Na2Te [Fm-3m] / HSE06+D3 / theoretical least direct gap: 3.15 eV
orthorhombic PrLuSe3 (praseodymium lutetium selenide) [Cmcm], geometry optimized at the r²SCAN+rVV10 level / TASK (remark: 4f levels left out) / theoretical least direct gap: 1.83 eV
orthorhombic B3 N1 O10 Pb3 [Pnma] / GGA-PBE / theoretical least direct gap: 3.14 eV
3R-CuFeO2 / r²SCANh / theoretical least direct gap: 1.70 eV
Th3P4-type Hf3N4 / B3LYP / theoretical least direct gap: 2.46 eV [experimental value: band gap 1.8 eV (cubic Th3P4 type, nearly direct; spectroscopy combined with theory, soft X-ray spectroscopy)]
Be2(BO3)(OH) [Pbca] / r²SCANh / theoretical least direct gap: 7.47 eV
trigonal PtSe2 (platinum selenide) [P-3m1], r2SCAN-optimized structure / CAM-B3LYP / theoretical least direct gap: 3.65 eV
Ba2B6O9(OH)4 [P21] / r2SCAN meta-GGA / theoretical least direct gap: 6.06 eV